Ge4SSe3 in Pm by PBE -> electron effective mass 0.25 m_e